DFT results

- Hf3MoN2 (Amm2), +3.6% uniaxial strain along [001]: PET-OMat-S (machine-learned potential) ΔE vs. the undeformed cell 14.54 meV atom⁻¹, σ_uniaxial (tensile > 0) 7.760 GPa
- LiNaCs4Sb2Cl12 (I4/mmm): r²SCAN calculated bandgap 1.24 eV